r²SCAN run on Sr2Pd3Sn4 [No. 69] finished: Drude plasma frequency = 3.81 eV, root mean square (RMS) electron velocity on the Fermi surface = 5.27 ×10⁵ m/s, product of electrical resistivity ρ and carrier mean free path λ = 19.0 ×10⁻¹⁶ Ω m², smallest intraband plasma frequency = 3.46 eV, maximum plasma frequency = 4.32 eV, electrical resistivity times electron mean free path (ρ·λ) for transport along the best axis = 15.3 ×10⁻¹⁶ Ω m²
r²SCAN run on YZr2Rh [Immm] finished: Drude plasma frequency = 4.23 eV, root mean square (RMS) electron velocity on the Fermi surface = 4.59 ×10⁵ m/s, product of electrical resistivity ρ and carrier mean free path λ = 13.3 ×10⁻¹⁶ Ω m², smallest intraband plasma frequency = 3.64 eV, maximum plasma frequency = 5.08 eV, electrical resistivity times electron mean free path (ρ·λ) for transport along the best axis = 9.75 ×10⁻¹⁶ Ω m²
r²SCAN run on NbWB2 [No. 38] finished: Drude plasma frequency = 6.22 eV, root mean square (RMS) electron velocity on the Fermi surface = 6.63 ×10⁵ m/s, product of electrical resistivity ρ and carrier mean free path λ = 9.17 ×10⁻¹⁶ Ω m², smallest intraband plasma frequency = 5.50 eV, maximum plasma frequency = 6.63 eV, electrical resistivity times electron mean free path (ρ·λ) for transport along the best axis = 8.21 ×10⁻¹⁶ Ω m²
r²SCAN run on Ni4Pt3 [No. 71] finished: Drude plasma frequency = 5.92 eV, root mean square (RMS) electron velocity on the Fermi surface = 4.04 ×10⁵ m/s, product of electrical resistivity ρ and carrier mean free path λ = 7.37 ×10⁻¹⁶ Ω m², smallest intraband plasma frequency = 5.32 eV, maximum plasma frequency = 6.63 eV, electrical resistivity times electron mean free path (ρ·λ) for transport along the best axis = 5.84 ×10⁻¹⁶ Ω m²